DFT results

compound & symmetry & case & functional & remark & result & lab value \\
\hline
HfZr3O8 & Amm2 & neutral O vacancy (site 3 of 6), 24-atom cell, from the pure elements & DFT-LDA & doubtful: it includes the strain energy of another functional's geometry & energy of formation 6.89 eV & - \\
LaLuF$_6$ & P2/m & hafnium dopant on a lanthanum site, 1 of 4 replaced & PBE0 & - & theoretical maximum bandgap in the neighbourhood of the Fermi energy 7.459 eV; theoretical occupied-unoccupied gap 2.260 eV; net μ$_{spin}$ per cell 1 Bohr magnetons; maximum local spin moment 0.376 Bohr magnetons & - \\
Cd$_2$MgSe$_3$(100) surface & I-4m2 & 6.4 Å slab & DFT-LDA & - & ionisation energy 5.84 eV & - \\
Si7C3Ge4 & R3m & - & PET-OMat-S (machine-learned potential) & - & ΔH$_f$ 0.37 eV atom⁻¹ & - \\
Al4SiO8 & C2/m & neutral Al vacancy (4-fold site), 26-atom cell & PBE+D3(BJ) & - & net μ$_{spin}$ per cell 3 Bohr magnetons; maximum local spin moment 0.631 Bohr magnetons & - \\
GeSi$_9$ & R3m & - & GFN1-xTB (tight binding) & - & G$_H$ 45.40 GPa; VRH Young's modulus 115.2 GPa; elastic stiffness c11 150.7 GPa; elastic stiffness c12 53.36 GPa & - \\
strontiofluorite (strontium fluoride) & - & (111) facet, 10.1 Å slab & rSCAN & - & CBM depth below vacuum 1.10 eV & - \\
wurtzite mercury selenide(11-20) surface & P6$_3$mc & 6.5 Å slab & DFT (PBEsol) & - & ionisation energy 5.53 eV & HgSe (F-43m): ionisation energy 5.8 eV (photoelectric threshold) \\
Pb$_3$Cd$_3$Se$_2$STe$_3$ & Cm & - & DFT (PBE) & - & crystallographic density D$_x$ 7.376 g/cm^3; avg. NN distance r$_{NN}$ 2.947 Å; a-axis length 7.507 Å; lattice constant b 12.99 Å; lattice parameter c 7.508 Å; interaxial angle β in the conventional cell 109.6 ° & - \\
β-gallium oxide & - & - & HSE06@PBE & - & theoretical minimum direct band gap 3.686 eV & smallest direct gap 4.9 eV (β, ARPES) \\
hafnium silicate(110) surface & I4$_1$/amd & 9.3 Å slab & DFT (PBEsol) & - & ionisation energy 7.93 eV & - \\
Hg2SeTe & Pmc21 & (110) surface, 7.8 Å film & DFT-LDA & - & ionisation energy 5.27 eV & - \\